First-principles data

Task: estimate the N12 result for CaZrGe2O7 (C2) (remark: doubtful: it includes the strain energy of another functional's geometry).
Answer: formation energy -2.51 eV/atom

Q: What does r2SCAN give for HfZrGeN (P-6m2)?
A: The formation energy is -1.24 eV/atom.

Q: What does r²SCAN+rVV10 give for ordered WIn₀.₅Ga₀.₅O₄ (#44)?
A: The formation energy is -2.05 eV/atom.

Q: What does MACE-MPA-0 (machine-learned potential) give for TiCo₄Au (#216)?
A: The formation energy is -0.15 eV/atom.

Task: estimate the PET-MAD-S 1.6 (machine-learned potential) result for CuAuZnSnSe₄ (#82).
Answer: formation energy -0.37 eV/atom

Q: What does r2SCAN give for KTiF5 (Immm)?
A: The formation energy is -3.56 eV/atom.

Task: estimate the r2SCAN result for GaPOSe₃ (#1).
Answer: formation energy -0.76 eV/atom

Task: estimate the r²SCAN+rVV10 result for ZrPdNiAl (#216).
Answer: formation energy -0.69 eV/atom

Task: estimate the r²SCAN+SOC result for Y2PtCuAl4 (Amm2).
Answer: formation energy -0.80 eV/atom

Q: What does r2SCAN give for MnZnGa (#129)?
A: The formation energy is -0.05 eV/atom.

Task: estimate the PET-MAD-S 1.6 (machine-learned potential) result for SrCaCd (#129).
Answer: formation energy -0.23 eV/atom

Task: estimate the PBEsol result for CsNaCdTe₂ (#119).
Answer: formation energy -0.80 eV/atom